Simulation summary

compound  symmetry  method  result
Sc2NiZn intermetallic  No. 123  r2SCAN  interband ε2 at 0.5 eV 61; interband ε2 at 0.75 eV 20; interband ε2 at 1 eV 18; interband ε2 at 1.25 eV 13; interband ε2 at 1.5 eV 8.4; interband ε2 at 2 eV 11
Sr2In2Al  C2/m  r2SCAN  interband ε2 at 3 eV 12; interband ε2 at 5 eV 3.9
FeNi2 intermetallic  No. 141  r2SCAN  interband ε2 at 3 eV 16; interband ε2 at 5 eV 4.8
ordered SrIn0.5Al3.5  No. 115  r2SCAN  interband ε2 at 3 eV 21; interband ε2 at 5 eV 3.7
V5CoIr4 intermetallic  No. 123  r2SCAN  interband ε2 at 3 eV 30; interband ε2 at 5 eV 11
Ti5Ir4Cu intermetallic  No. 123  r2SCAN  interband ε2 at 3 eV 20; interband ε2 at 5 eV 15
Sc6SeS5  C2/m  r2SCAN  interband ε2 at 0.5 eV 30; interband ε2 at 0.75 eV 34; interband ε2 at 1 eV 25; interband ε2 at 1.25 eV 9.9; interband ε2 at 1.5 eV 5.8; interband ε2 at 2 eV 3.2
BaSrAg5Al5 intermetallic  No. 38  r2SCAN  interband ε2 at 0.5 eV 76; interband ε2 at 0.75 eV 40; interband ε2 at 1 eV 25; interband ε2 at 1.25 eV 26; interband ε2 at 1.5 eV 27; interband ε2 at 2 eV 24
Y2Rh5InAl2 intermetallic  No. 127  r2SCAN  interband ε2 at 0.5 eV 38; interband ε2 at 0.75 eV 25; interband ε2 at 1 eV 33; interband ε2 at 1.25 eV 31; interband ε2 at 1.5 eV 28; interband ε2 at 2 eV 18
Ba2NiZn3Ge4  P-4m2  r2SCAN  interband ε2 at 3 eV 11; interband ε2 at 5 eV 8.0
Sc3Zn4Ga4  Immm  r2SCAN  interband ε2 at 3 eV 19; interband ε2 at 5 eV 9.1
ZnGa2Sn  Cmcm  r2SCAN  interband ε2 at 3 eV 8.6; interband ε2 at 5 eV 1.5
LaYSn intermetallic  No. 139  r2SCAN  interband ε2 at 3 eV 10; interband ε2 at 5 eV 8.3
MgCoIn intermetallic  No. 47  r2SCAN  interband ε2 at 3 eV 11; interband ε2 at 5 eV 5.6
La4Rh3Zn intermetallic  No. 25  r2SCAN  interband ε2 at 0.5 eV 73; interband ε2 at 0.75 eV 44; interband ε2 at 1 eV 26; interband ε2 at 1.25 eV 25; interband ε2 at 1.5 eV 24; interband ε2 at 2 eV 21
La3Mg3PtIn2 intermetallic  No. 189  r2SCAN  interband ε2 at 0.5 eV 81; interband ε2 at 0.75 eV 37; interband ε2 at 1 eV 30; interband ε2 at 1.25 eV 23; interband ε2 at 1.5 eV 20; interband ε2 at 2 eV 21
La6RuGa2 intermetallic  No. 189  r2SCAN  interband ε2 at 3 eV 13; interband ε2 at 5 eV 5.5
Ca2CuSn3 intermetallic  No. 25  r2SCAN  interband ε2 at 3 eV 14; interband ε2 at 5 eV 6.6
CuNiTe (copper nickel telluride)  No. 216  r2SCAN  interband ε2 at 3 eV 16; interband ε2 at 5 eV 8.2
MnNi2CuN (manganese nickel copper nitride)  No. 123  r2SCAN  interband ε2 at 0.5 eV 57; interband ε2 at 0.75 eV 34; interband ε2 at 1 eV 22; interband ε2 at 1.25 eV 22; interband ε2 at 1.5 eV 18; interband ε2 at 2 eV 20
Ca4In2N  I41/amd  r2SCAN  interband ε2 at 3 eV 12; interband ε2 at 5 eV 4.6
Ti2Pt9Ge (titanium platinum germanide)  No. 123  r2SCAN  interband ε2 at 3 eV 29; interband ε2 at 5 eV 8.0
Mg2RhAu4  I4/mmm  r2SCAN  interband ε2 at 3 eV 13; interband ε2 at 5 eV 4.8
Re6IrPd intermetallic  No. 187  r2SCAN  interband ε2 at 3 eV 35; interband ε2 at 5 eV 18
Hf3Sn intermetallic  No. 139  r2SCAN  interband ε2 at 0.5 eV 44; interband ε2 at 0.75 eV 57; interband ε2 at 1 eV 42; interband ε2 at 1.25 eV 30; interband ε2 at 1.5 eV 24; interband ε2 at 2 eV 17
Sc6BBi2  No. 225  r2SCAN  interband ε2 at 3 eV 12; interband ε2 at 5 eV 9.2
Hf2TaSe6 (hafnium tantalum selenide)  No. 12  r2SCAN+rVV10  interband ε2 at 0.5 eV 1.3; interband ε2 at 0.75 eV 1.6; interband ε2 at 1 eV 0.69; interband ε2 at 1.25 eV 2.5; interband ε2 at 1.5 eV 6.1; interband ε2 at 2 eV 15
Nb6RuIn intermetallic  No. 200  r2SCAN  interband ε2 at 0.5 eV 106; interband ε2 at 0.75 eV 64; interband ε2 at 1 eV 58; interband ε2 at 1.25 eV 67; interband ε2 at 1.5 eV 59; interband ε2 at 2 eV 29
V3GaC2 (vanadium gallium carbide)  No. 194  r2SCAN  interband ε2 at 0.5 eV 50; interband ε2 at 0.75 eV 39; interband ε2 at 1 eV 20; interband ε2 at 1.25 eV 27; interband ε2 at 1.5 eV 31; interband ε2 at 2 eV 17
V6WMo2  Fmmm  r2SCAN  interband ε2 at 0.5 eV 52; interband ε2 at 0.75 eV 34; interband ε2 at 1 eV 28; interband ε2 at 1.25 eV 25; interband ε2 at 1.5 eV 27; interband ε2 at 2 eV 26
Sc6NiSb2 (scandium nickel antimonide)  No. 189  r2SCAN  interband ε2 at 3 eV 11; interband ε2 at 5 eV 7.8
PdAuZnGa  F-43m  r2SCAN  interband ε2 at 3 eV 10; interband ε2 at 5 eV 5.7